organosilicate glass (SiCOH) in porous form (methyl:Si = 2:3, cell formula Si27C18O45H54), one HCl molecule, bottleneck of one cell, d(center–nearest atom) = 2.37 Å in the unperturbed host, guest–host d_min = 2.27 Å for H···H / r2SCAN+rVV10 (remark: the glass is a bond-switching model; a lower path may be missing) / length of the jump through the saddle point 2.4 Å / greatest start-to-end displacement of an atom of the glass matrix in the activated hop 0.6 Å / hopping barrier for that one jump from its shallower minimum, using coarser settings 0.10 eV / hopping barrier for that one jump from its deeper minimum, using coarser settings 0.13 eV
amorphous SiO2 (densified), one triplet O2 molecule, at the bottleneck of one simulation cell, in a ring of 9 Si and 9 O, centered 2.08 Å from the nearest atom of the unperturbed glass, shortest O–O contact 2.34 Å / r2SCAN+rVV10 (remark: the glass is a bond-switching model; the search can miss sites where the gas takes an electron or reacts; a lower path may be missing) / length of the jump through the saddle point 8.1 Å / greatest start-to-end displacement of an atom of the glass matrix in the activated hop 0.6 Å / hopping barrier for that one jump from its shallower minimum, using coarser settings 0.69 eV / hopping barrier for that one jump from its deeper minimum, using coarser settings 1.57 eV
organosilicate glass (SiCOH) with CH2 as a quarter of its bridges (modelled as Si32C16O48H32), one N2 molecule, at one cell's bottleneck, in a ring of 12 Si, 3 C and 9 O atoms, centred 1.72 Å from the nearest atom of the undisturbed glass, closest contact N to H 2.23 Å / r2SCAN+rVV10 (remark: the glass is a bond-switching model) / length of the jump through the saddle point 7.7 Å / greatest start-to-end displacement of an atom of the glass matrix in the activated hop 0.7 Å / hopping barrier for that one jump from its shallower minimum, using coarser settings 0.36 eV / hopping barrier for that one jump from its deeper minimum, using coarser settings 0.47 eV
Si36O75H6 model of amorphous SiO2 with a 1:6 OH-to-Si ratio, one H2 molecule, in the ring of 11 Si and 11 O forming one cell's limiting constriction, whose centre lies 2.32 Å from the nearest atom of the undistorted network, shortest contact 2.25 Å for H···O / r2SCAN+rVV10 (remark: the glass is a bond-switching model) / length of the jump through the saddle point 2.8 Å / greatest start-to-end displacement of an atom of the glass matrix in the activated hop 0.3 Å / hopping barrier for that one jump from its shallower minimum, using coarser settings 0.13 eV / hopping barrier for that one jump from its deeper minimum, using coarser settings 0.23 eV
organosilicate glass (SiCOH) with one methyl group to three Si (modelled as Si30C10O55H30), one H2O molecule, at one cell's bottleneck, centred 1.13 Å from the nearest atom of the undisturbed glass, closest contact H to O 1.84 Å / r2SCAN+rVV10 (remark: the glass is a bond-switching model) / length of the jump through the saddle point 4.6 Å / greatest start-to-end displacement of an atom of the glass matrix in the activated hop 0.6 Å / hopping barrier for that one jump from its shallower minimum, using coarser settings 0.38 eV / hopping barrier for that one jump from its deeper minimum, using coarser settings 0.44 eV
a-Si4O5N2, one triplet O2 molecule, passing through a ring of 8 Si, 3 N and 5 O at one cell's bottleneck, centered 1.96 Å from the nearest atom of the glass before gas insertion, closest approach O to O 2.42 Å / r2SCAN+rVV10 (remark: a learned potential made the glass; the search can miss sites where the gas takes an electron or reacts) / length of the jump through the saddle point 6.9 Å / greatest start-to-end displacement of an atom of the glass matrix in the activated hop 0.1 Å / hopping barrier for that one jump from its shallower minimum, using coarser settings 0.96 eV / hopping barrier for that one jump from its deeper minimum, using coarser settings 0.98 eV
SiBCN (amorphous, 8 at% H, model formula Si28B24N54C8H10), one CO molecule, at the bottleneck of one simulation cell, in a ring of 4 Si, 4 B, 2 C and 6 N atoms, centered 1.84 Å from the nearest atom of the unperturbed glass, shortest contact O–H 1.88 Å / r2SCAN+rVV10 (remark: the glass is a bond-switching model; for the intact gas, which may also react with the glass) / length of the jump through the saddle point 9.9 Å / greatest start-to-end displacement of an atom of the glass matrix in the activated hop 1.5 Å / hopping barrier for that one jump from its shallower minimum, using coarser settings 1.27 eV / hopping barrier for that one jump from its deeper minimum, using coarser settings 1.28 eV
SiOCN (amorphous, 11 at% H, model formula Si40O40N18C10H14), one CO molecule, at one cell's bottleneck, in a ring of 8 Si, 1 C, 2 N and 5 O atoms, centred 2.18 Å from the nearest atom of the undisturbed glass, closest contact C to H 2.36 Å / r2SCAN+rVV10 (remark: the glass is a bond-switching model; for the intact gas, which may also react with the glass) / length of the jump through the saddle point 5.5 Å / greatest start-to-end displacement of an atom of the glass matrix in the activated hop 0.1 Å / hopping barrier for that one jump from its shallower minimum, using coarser settings 0.50 eV / hopping barrier for that one jump from its deeper minimum, using coarser settings 0.53 eV
amorphous organosilicate dielectric (SiCOH) containing one -CH3 group per silicon atom (simulated as Si22C22O33H66), one Ar atom, at the bottleneck of one simulation cell, centered 1.87 Å from the nearest atom of the unperturbed glass, shortest guest–host contact Ar···H 2.63 Å / r2SCAN+rVV10 (remark: the glass is a bond-switching model) / length of the jump through the saddle point 4.8 Å / greatest start-to-end displacement of an atom of the glass matrix in the activated hop 0.5 Å / hopping barrier for that one jump from its shallower minimum, using coarser settings 0.20 eV / hopping barrier for that one jump from its deeper minimum, using coarser settings 0.31 eV
a-ZrO2, one H2 molecule, in the ring of 4 Zr and 4 O forming one cell's limiting constriction, whose centre lies 0.8 Å from the nearest atom of the undistorted network, shortest contact 1.92 Å for H···O / r2SCAN+rVV10 (remark: a learned potential made the glass; bonds of the glass change; for the intact gas, which may also react with the glass) / length of the jump through the saddle point 5.0 Å / greatest start-to-end displacement of an atom of the glass matrix in the activated hop 3.2 Å / hopping barrier for that one jump from its shallower minimum, using coarser settings 0.84 eV / hopping barrier for that one jump from its deeper minimum, using coarser settings 1.98 eV
H-free amorphous silicon oxycarbide with 9 at.% C (Si42C10O64 model), one Kr atom, in the ring of 7 Si and 7 O forming one cell's limiting constriction, whose centre lies 2.28 Å from the nearest atom of the undistorted network, shortest contact 2.65 Å for Kr···O / r2SCAN+rVV10 (remark: the glass is a bond-switching model) / length of the jump through the saddle point 8.4 Å / greatest start-to-end displacement of an atom of the glass matrix in the activated hop 0.3 Å / hopping barrier for that one jump from its shallower minimum, using coarser settings 1.42 eV / hopping barrier for that one jump from its deeper minimum, using coarser settings 1.91 eV
amorphous Ta2O5, one N2 molecule, at one cell's bottleneck, in a ring of 5 Ta and 5 O atoms, centred 1.86 Å from the nearest atom of the undisturbed glass, closest contact N to O 2.59 Å / r2SCAN+rVV10 (remark: a learned potential made the glass) / length of the jump through the saddle point 5.7 Å / greatest start-to-end displacement of an atom of the glass matrix in the activated hop 0.2 Å / hopping barrier for that one jump from its shallower minimum, using coarser settings 0.97 eV / hopping barrier for that one jump from its deeper minimum, using coarser settings 1.38 eV
amorphous Si46N32C26H28 (SiCN:H, [H] = 21 at.%), one Ar atom, bottleneck in one cell, ring of 9 Si + 4 C + 5 N, center 1.34 Å from the closest atom of the pristine glass, closest contact d(Ar–H) = 2.05 Å / r2SCAN+rVV10 (remark: the glass is a bond-switching model) / length of the jump through the saddle point 6.0 Å / greatest start-to-end displacement of an atom of the glass matrix in the activated hop 0.4 Å / hopping barrier for that one jump from its shallower minimum, using coarser settings 1.78 eV / hopping barrier for that one jump from its deeper minimum, using coarser settings 2.58 eV
a-InGaZnO4, one He atom, at one cell's bottleneck, in a ring of 1 Ga, 1 In, 2 Zn and 4 O atoms, centred 1.58 Å from the nearest atom of the undisturbed glass, closest contact He to Zn 1.85 Å / r2SCAN+rVV10 (remark: a learned potential made the glass) / length of the jump through the saddle point 4.6 Å / greatest start-to-end displacement of an atom of the glass matrix in the activated hop 0.5 Å / hopping barrier for that one jump from its shallower minimum, using coarser settings 0.89 eV / hopping barrier for that one jump from its deeper minimum, using coarser settings 1.12 eV
a-Zr2Al2O7, one He atom, at the bottleneck of one cell, ring of 2 Al, 2 Zr and 4 O atoms, centered 1.59 Å from the nearest atom of the unperturbed glass, shortest He–Al distance 1.74 Å / r2SCAN+rVV10 (remark: a learned potential made the glass; bonds of the glass change) / length of the jump through the saddle point 2.8 Å / greatest start-to-end displacement of an atom of the glass matrix in the activated hop 0.4 Å / hopping barrier for that one jump from its shallower minimum, using coarser settings 0.48 eV / hopping barrier for that one jump from its deeper minimum, using coarser settings 1.29 eV
phosphorus-doped oxide (PSG) with 1 P per 8 Si (Si32P4O74 cell), one Ne atom, bottleneck geometry for a single cell: centre to nearest atom of the empty glass 2.15 Å, ring composition 9 Si, 1 P and 10 O, shortest guest–glass separation Ne···O 2.46 Å / r2SCAN+rVV10 (remark: the glass is a bond-switching model) / length of the jump through the saddle point 4.0 Å / greatest start-to-end displacement of an atom of the glass matrix in the activated hop 0.1 Å / hopping barrier for that one jump from its shallower minimum, using coarser settings 0.25 eV / hopping barrier for that one jump from its deeper minimum, using coarser settings 0.43 eV
amorphous Si36N22C28H54 (SiCN:H, [H] = 39 at.%), one CH4 molecule, at the bottleneck of a single glass model, ring made of 13 Si, 10 C and 3 N, centered 1.67 Å from the nearest atom of the undeformed glass, closest gas–glass pair H–H at 1.75 Å / r2SCAN+rVV10 (remark: the glass is a bond-switching model) / length of the jump through the saddle point 5.2 Å / greatest start-to-end displacement of an atom of the glass matrix in the activated hop 0.3 Å / hopping barrier for that one jump from its shallower minimum, using coarser settings 1.01 eV / hopping barrier for that one jump from its deeper minimum, using coarser settings 1.06 eV
amorphous hydrogenated carbon (a-C:H) containing 36 at.% hydrogen (C96H54 model), one Ar atom, at the bottleneck of one simulation cell, centered 1.6 Å from the nearest atom of the unperturbed glass, shortest guest–host contact Ar···H 2.04 Å / r2SCAN+rVV10 (remark: the glass is a bond-switching model) / length of the jump through the saddle point 3.5 Å / greatest start-to-end displacement of an atom of the glass matrix in the activated hop 0.9 Å / hopping barrier for that one jump from its shallower minimum, using coarser settings 0.36 eV / hopping barrier for that one jump from its deeper minimum, using coarser settings 1.97 eV
a-TiO2, one H2O molecule, in the ring of 5 Ti and 5 O forming one cell's limiting constriction, whose centre lies 1.6 Å from the nearest atom of the undistorted network, shortest contact 1.48 Å for H···O / r2SCAN+rVV10 (remark: a learned potential made the glass; bonds of the glass change; for the intact gas, which may also react with the glass; a lower path may be missing) / length of the jump through the saddle point 1.3 Å / greatest start-to-end displacement of an atom of the glass matrix in the activated hop 1.7 Å / hopping barrier for that one jump from its shallower minimum, using coarser settings 0.58 eV / hopping barrier for that one jump from its deeper minimum, using coarser settings 0.80 eV
a-Al3O3N, one He atom, bottleneck geometry for a single cell: centre to nearest atom of the empty glass 1.67 Å, ring composition 5 Al, 1 N and 4 O, shortest guest–glass separation He···O 2.00 Å / r2SCAN+rVV10 (remark: a learned potential made the glass) / length of the jump through the saddle point 6.2 Å / greatest start-to-end displacement of an atom of the glass matrix in the activated hop 0.2 Å / hopping barrier for that one jump from its shallower minimum, using coarser settings 0.73 eV / hopping barrier for that one jump from its deeper minimum, using coarser settings 1.23 eV